Simulation summary

Formula & Symmetry & Case & Functional & Remark & Result \\
\hline
low-density amorphous InGaZnO4 (5.53 g/cm³) & - & O atom (bonded to 1 Ga and 3 Zn; 3.05 Å from the defect) at an O vacancy holding two H (charge 0; as two H on metals; the missing O was bonded to 1 In and 2 Ga; nearest metals Ga at 1.6 Å, In at 2.2 Å, Ga at 2.5 Å, Zn at 2.9 Å and Ga at 3.6 Å) & LAK on r2SCAN geometries & such values missed their lab check; a learned potential made the glass & quadrupole coupling C_Q of ¹⁷O -1.37 MHz \\
reaction CH3N(CH2)CH3* → N(CH3)2* + CH2* on Al-terminated γ-TiAl(110) & - & - & RPBE//rev-vdW-DF2 & - & activation barrier from the adsorbed reactant 0.91 eV \\
F on O's site in a stack of monoclinic ZrO2(010) between TiN(001) electrodes & - & 9.8 Å from the electrode's outer plane at interface 1, in the monoclinic ZrO2, at a site bonded to 3 Zr, 9.2×10¹³ per cm² & LAK & one site in one model & number of Bader electrons that the electrode gains from the defect 0.37; Bader charge of the F atom -0.82 e \\
(100) face of bare copper & - & ordered monolayer of the carboxylic acid C13H26O2 (R-COOH → RCOO* + ½ H2, R = dodecyl), 4.51 molecules per nm², 2 per cell & rev-vdW-DF2 & this kind of calculation missed its lab check; such changes were mostly too negative & change in work function on coating -0.79 eV \\
RP-type layered perovskite Sr5Ti4O13 & - & (001) film clamped to the lattice of SrMoO3, space group Cmc21, the ideal Ruddlesden-Popper cell's axes a ≤ b & r2SCAN+rVV10 & this method missed its lab check; the cell is polar, so this may be a frozen ferroelectric's response; r2SCAN+rVV10 missed a lab check of how strain shifts anatase's soft mode & soft-mode frequency along a 116 cm-1; soft-mode frequency along b 116 cm-1; soft-mode frequency along c 173 cm-1; soft-mode share of the ionic permittivity along a 0.40; soft-mode share of the ionic permittivity along b 0.40; soft-mode share of the ionic permittivity along c 0.20 \\
4H-SiC & - & Zn-on-C substitution, on the 2b site with 4 Si neighbours at a mean 1.88 Å & G0W0@r2SCAN + r2SCAN relaxation energies & a charge may not be stable; the host's gap may be too narrow; not converged with the cell's size; not checked against measurements & transition level above valence band (-1/-2) 2.95 eV \\
diamond cubic Si & - & Mn interstitial & HSE06 & a lower state may be missing; this method missed its lab check & highest stable charge 2 e; lowest stable charge 0.00 e \\
Ir & Fm-3m & F migration by the interstitial mechanism & RPBE + harmonic transition-state theory on rescaled r2SCAN geometries and vibrations & not checked against measurements; most of the impurity would be trapped at vacancies, so a measured diffusivity would be lower & log10 of the diffusivity in m²/s (100 °C) -22.9; log10 of the diffusivity in m²/s (400 °C) -15.4; log10 of the diffusivity in m²/s (800 °C) -11.9; activation energy of diffusion (Arrhenius slope at 400 °C) 1.26 eV; log10 of the diffusion prefactor D0 in m²/s (400 °C) -6.0 \\
gas-phase dissociation BHEt2 → BHEt + C2H5 & - & - & CCSD(T)//ωB97X-D3(BJ) & not checked against measurements & bond dissociation energy at 0 K 4.28 eV \\
TiCl4 on the bare ruthenium (10-10) surface & - & coverage 1.09 per nm², intact & r2SCAN+rVV10 & this method missed its lab check & adsorption energy (negative if bound) -4.72 eV \\
the reaction CH3OH* + Cl* → CH3O* + HCl* on Co(0001) & - & - & optB88-vdW//rev-vdW-DF2 & the same calculation in rev-vdW-DF2 missed its lab check & activation barrier from the separately adsorbed reactants 1.19 eV \\
α-quartz SiO2 & P3221 & F interstitial complexed with the H interstitial, charge -1, spin 1/2, about C1 symmetry, nucleus: O with 2 Si at 1.61 Å, 2.31 Å from the atom with the most spin & DD-PBE0 on HSE06 geometries & this charge is never the stable one & isotropic ¹⁷O hyperfine coupling a -29.9 MHz; axial ¹⁷O hyperfine coupling b (A∥ = a + 2b) -4.40 MHz; quadrupole coupling eQVzz/h of ¹⁷O -5.64 MHz; net spin on the atom (in its Voronoi cell) 0.025 electrons \\